Simulation summary

MnCr$_{2}$O$_{8}$ in #147, sheet, 1-layer | HSE06 hybrid DFT | largest single-site spin moment (m$_{max}$) 2.674 Bohr magnetons
TaNb3N4 in Pmm2 | SevenNet-0 (machine-learned potential) | formation energy -1.02 eV atom⁻¹
CaZnAsCl in #166, sheet, 1-layer | DFT-LDA | EA 3.77 eV
beta-MoGe$_{2}$ in #139, $\mathrm{Au_{Ge}}$ defect, 1 out of 18 | DFT (PBEsol) | mean density of states in a window of roughly ±0.4 eV centred on E$_{F}$ 0.380 states/eV per atom
TiMoSe4 in Cm, sheet, 1 layer | rVV10 | cleavage energy 0.48 J/m²
Ti$_{3}$Zn$_{2}$O in #213, $\mathrm{Cu_{Zn}}$ defect, 1 out of 8 | DFT (PBEsol) | substitution energy E$_{sub}$ 0.29 eV
VSe in Cmcm | PBEsol0 | calculated max. energy gap near E$_{F}$ 3.020 eV | calculated gap between the highest occupied and lowest unoccupied levels 3.020 eV | largest single-site spin moment (m$_{max}$) 2.593 Bohr magnetons
ZrSn2S4Se2 in C2/m, sheet, 1 layer | r2SCAN+D3(BJ) | EA 5.59 eV
YPt5As in P4/mmm, neutral Y vacancy, 28-atom cell | DFT (PBEsol) | mean density of states in a window of roughly ±0.4 eV centred on E$_{F}$ 0.390 states/eV per atom
YPdAuIn in #216, (110) surface plane, film 9.6 angstroms in thickness | DFT (PBEsol) | surface energy per unit area 1.12 J/m²
MgCd$_{4}$SeTe$_{4}$ in #8, neutral $\mathrm{V_{Te}}$ defect (site 2 of 4), supercell of 30 atoms | r2SCAN meta-GGA | average nearest-neighbor outward relaxation at the defect site -0.398 Å | max. displacement of host atoms 0.856 Å
triclinic CaGe$_{2}$O$_{5}$, $\mathrm{Nb_{Ca}}$ defect, 25% Nb doping | HSE06 hybrid DFT (remark: doubtful: the cell isn't fully relaxed) | calculated max. energy gap near E$_{F}$ 2.425 eV | calculated gap between the highest occupied and lowest unoccupied levels 0.000 eV | net spin magnetisation per cell 2.25 Bohr magnetons | largest single-site spin moment (m$_{max}$) 1.177 Bohr magnetons
TaIrSi in #62, $\mathrm{Pb_{Ir}}$ defect, 1 out of 8 | MACE-MPA-0 (machine-learned potential) | substitution energy E$_{sub}$ 5.39 eV
V2AgO6 in P-1, (100) surface, 13.8 Å film | DFT (PBEsol) | ⟨d$_{NN}$⟩ 1.739 Å | height difference between the highest and lowest nuclei in the film 12.52 Å | shortest interatomic distance 1.655 Å
Ca$_{2}$Pd$_{2}$Cu in #12 | HSE06 hybrid DFT | mean density of states in a window of roughly ±0.4 eV centred on E$_{F}$ 0.278 states/eV per atom
Hf$_{4}$InGa in #124, neutral $\mathrm{V_{In}}$ defect, 24-atom cell, chemical potentials of the pure elements | r2SCAN meta-GGA | E$_{form}$ 1.44 eV
Zr$_{3}$Mo$_{3}$N$_{4}$ in #155, neutral $\mathrm{H_{i}}$ defect, 40-atom cell, chemical potentials of the pure elements | MS-PBEl (remark: doubtful: it includes the strain energy of another functional's geometry) | E$_{form}$ 0.20 eV
Sn$_{2}$TiO$_{4}$ in #135, $\mathrm{Fe_{Ti}}$ defect, 1 out of 4 | DFT (PBEsol) (remark: doubtful: the moment doesn't fit the electron count, so bands are partly filled on this k-mesh) | net spin magnetisation per cell 4.274 Bohr magnetons | largest single-site spin moment (m$_{max}$) 3.302 Bohr magnetons
RbLuO$_{2}$ in #194, (11$\bar{2}$0) surface plane, film 5.1 angstroms in thickness | MACE-MPA-0 (machine-learned potential) | surface energy per unit area 1.02 J/m²
Fe in #225, (111) surface plane, film 9.8 angstroms in thickness | DFT (PBEsol) (remark: doubtful) | calculated band gap 0.00 eV; vs measured: bulk Fe (phase not stated): band gap 0 eV (a metal, no gap)
YPd$_{5}$Si in #123, $\mathrm{Cu_{Pd}}$ defect (12-fold site), 1 out of 20 | rMS-RPBEl (remark: doubtful: it includes the strain energy of another functional's geometry) | substitution energy E$_{sub}$ 1.05 eV
NbIn in #139, neutral $\mathrm{N_{i}}$ defect, supercell of 24 atoms | DFT (PBEsol) | mean density of states in a window of roughly ±0.4 eV centred on E$_{F}$ 0.582 states/eV per atom
Fe$_{2}$NiGa in #139, (100) surface plane, film 3.5 angstroms in thickness | LDA+SOC (remark: doubtful: it includes the strain energy of another functional's geometry) | surface energy per unit area 2.47 J/m²
Ta7VCr2Rh2 in Cm | r2SCAN meta-GGA | mean bond length at the V site for 8-fold coordination 2.732 Å | mean bond length at the Ta site for 8-fold coordination 2.764 Å